compound  symmetry  case  theory  remark  result
PbGeP2  I-42d  -  PET-MAD-S 1.6 (machine-learned potential)  -  lowest optical phonon at the zone centre (negative if imaginary) 38.20 cm⁻¹
pyrochlore Lu<sub>2</sub>V<sub>2</sub>O<sub>7</sub>  -  at 8 GPa  PBEsol+DMFT  -  largest lasting moment of a d shell in the paramagnet 0.977 μB; largest instantaneous moment of a d shell 1.522 μB
AlGaB4  C2/m  -  PBEsol  -  energy of formation 0.14 eV per atom
rhombohedral Cu<sub>3</sub>VSSe<sub>3</sub>  #160  -  HSE12s  -  volume 22.5 Å³ per atom
trigonal Ga<sub>6</sub>Al<sub>2</sub>Se<sub>5</sub>S<sub>3</sub>  #156  -1.5% biaxial strain in the (0001) plane  vdW-DF-C09  -  calculated smallest direct gap 1.866 eV
monoclinic ordered GaSe<sub>0.5</sub>S<sub>0.5</sub>  #10  +0.5% uniaxial strain along [010]  PBE0  -  calculated band gap 2.72 eV
D03 Mn<sub>3</sub>Ga  #225  at 4 GPa  BEEF-vdW  doubtful: it includes the strain energy of another functional's geometry  enthalpy relative to the P63/mmc structure -54.36 meV/atom
orthorhombic AlCo  #62  -  r2SCAN  -  volume 11.7 Å³ per atom
orthorhombic Ti<sub>6</sub>CrMn<sub>5</sub>  #65  -  PBEsol  without LO-TO splitting  top optical phonon 316 cm⁻¹
monoclinic Sr<sub>2</sub>Ca<sub>4</sub>SeTe<sub>5</sub>  #12  -  GLLB-SC  -  calculated band gap 3.27 eV
monoclinic PdTe<sub>5</sub>  #12  -  HSE06  -  calculated band gap 0.00 eV
urea phase IV (CH<sub>4</sub>N<sub>2</sub>O)  -  at 2 GPa  r2SCAN+D3(BJ)  -  lowest optical phonon at the zone centre (negative if imaginary) 87.94 cm⁻¹
cubic LiBa<sub>2</sub>O<sub>6</sub>Br  #225  -  PBEsol  -  Poisson's ratio (Hill average) 0.276; longitudinal speed of sound in a polycrystal 5.129 km/s; transverse speed of sound in a polycrystal 2.852 km/s; elastic Debye temperature 403.8 K
wurtzite CuH  -  +2.4% biaxial strain in the (0001) plane  LDA  -  mean electron mass 0.15 electron masses
rhombohedral Sc<sub>2</sub>C<sub>3</sub>N<sub>6</sub>  #167  at 10 GPa  PBEsol  -  mean electron mass 1.15 electron masses
orthorhombic Mg<sub>3</sub>PbH<sub>2</sub>  #63  -  HSE06  -  elastic Debye temperature 301.4 K
calcite-type FeBO<sub>3</sub>  #167  -2% uniaxial strain along [0001]  r2SCAN  -  mean transverse strain 0.421 %
tetragonal TiIr<sub>4</sub>Ge<sub>3</sub>  #139  -  HISS  -  volume 14.2 Å³ per atom
cubic SrCu<sub>3</sub>O<sub>4</sub>  #223  -  PBEsol  -  calculated band gap 0.00 eV
triclinic C<sub>4</sub>H<sub>5</sub>PO<sub>4</sub>S  #2  -  rVV10  -  shear modulus (Hill average) 5.18 GPa; Young's modulus (Hill average) 13.52 GPa; Poisson's ratio (Hill average) 0.304
orthorhombic MgTi<sub>2</sub>O<sub>4</sub>  #63  +3% biaxial strain in the (001) plane  PBEsol+DMFT  -  largest lasting moment of a d shell in the paramagnet 0.229 μB; largest instantaneous moment of a d shell 1.337 μB; mass enhancement of the quasiparticles 1.484
orthorhombic V<sub>3</sub>Mn<sub>4</sub>Ga  #47  -  rVV10  doubtful  lowest optical phonon at the zone centre (negative if imaginary) 132.7 cm⁻¹
trigonal Cd<sub>6</sub>SSe<sub>3</sub>Te<sub>2</sub>  #156  -  r2SCAN  -  density of states within about 0.4 eV of the Fermi level 0.178 states/eV per atom
Sr2Pd4As3Sb  P-4m2  -  LDA  -  density of states within about 0.2 eV of the Fermi level 0.524 states/eV per atom
trigonal ordered Mg<sub>0.5</sub>Zn<sub>0.5</sub>S  #156  -  LDA  -  lowest optical phonon at the zone centre (negative if imaginary) 71.75 cm⁻¹
tetragonal RbCl<sub>2</sub>  #139  +3% biaxial strain in the (110) plane, other dimensions held  r2SCAN+D3(BJ)  -  hole mass (harmonic mean over directions) 1.260 m_e; energy relative to the unstrained cell 5.039 meV/atom; mean in-plane stress, positive in tension 0.728 GPa
Co2Mn3  C2/m  -  PBEsol  not the ground state; doubtful  lowest optical phonon at the zone centre (negative if imaginary) 37.72 cm⁻¹
rhombohedral Sc<sub>4</sub>Pt<sub>2</sub>PdNi  #166  at 12 GPa  MACE-MPA-0 (machine-learned potential)  -  volume 16.1 Å³ per atom
orthorhombic Pb<sub>2</sub>Zn<sub>2</sub>S<sub>3</sub>Te  #38  -  PET-MAD-S 1.6 (machine-learned potential)  -  volume 27.7 Å³ per atom
rhombohedral Cr<sub>3</sub>S<sub>4</sub>  #148  at 2 GPa  r2SCAN  -  density of states within about 0.4 eV of the Fermi level 0.618 states/eV per atom
Cu2InAlO4  P2/m  -  PBEsol  -  transverse speed of sound in a polycrystal 3.051 km/s; elastic Debye temperature 448.8 K
cubic ScIr<sub>2</sub>Al  #225  -  PBEsol  -  Poisson's ratio (Hill average) 0.270; longitudinal speed of sound in a polycrystal 5.351 km/s; transverse speed of sound in a polycrystal 3.002 km/s; elastic Debye temperature 405.8 K